When a Ga atom (bonded to 4 O at 1.82 to 1.93 Å) in amorphous In-Ga oxide (In:Ga = 1:5) (defect-free, quenched sample 5) is calculated with HSE06 on r2SCAN geometries (remark: such values missed their lab check; a learned potential made the glass), the ⁷¹Ga quadrupolar coupling constant C_Q is -19.3 MHz.
We ran LAK on r2SCAN geometries on a Ga atom (with a share of the trapped electrons; neighbours O at 1.91 and 1.93 Å; nearest metal Zn at 2.57 Å; 2.3 Å from the defect) at an O vacancy holding one H (charge -1; as H on metal; the missing O was bonded to 1 Ga and 3 Zn; nearest metals Zn at 1.8 Å, Zn at 1.9 Å, Ga at 2.3 Å, Zn at 2.4 Å and Zn at 3.3 Å) in amorphous Ga-Zn oxide (Ga:Zn = 1:2) (remark: such values missed their lab check; a learned potential made the glass; metals trap two of the electrons, and in HSE06 such forms are almost never as stable as charge +1; includes a lasting rearrangement of the glass) and found that its ⁷¹Ga quadrupolar coupling constant C_Q is 48.8 MHz and its asymmetry ηQ of the quadrupole coupling tensor is 0.85.
We ran HSE06 on r2SCAN geometries on a Ga atom (bonded to 4 O; 3.34 Å from the defect) at an O vacancy holding one H (charge -1; as H on metal; the missing O was bonded to 2 Ga and 1 Zn; nearest metals Ga at 1.8 Å, Ga at 1.9 Å, Ga at 3.1 Å, Ga at 3.1 Å and Zn at 3.3 Å) in amorphous Ga-Zn-O with Ga:Zn = 2:1 (remark: such values missed their lab check; a learned potential made the glass; metals trap two of the electrons) and found that its ⁷¹Ga quadrupolar coupling constant C_Q is -6.4 MHz.
We ran DFT-r2SCAN on a Ga atom (bonded to 4 O; to 5 O without the defect; 2.29 Å from the defect) at an O vacancy (charge 0; the missing O was bonded to 1 In and 3 Ga; nearest metals Ga at 1.6 Å, Ga at 1.7 Å, Ga at 2.3 Å, In at 2.7 Å and Ga at 3.2 Å) in amorphous In-Ga-O with In:Ga = 1:2 (remark: such values missed their lab check; a learned potential made the glass) and found that its ⁷¹Ga quadrupolar coupling constant C_Q is 31.1 MHz and its asymmetry ηQ of the quadrupole coupling tensor is 0.59.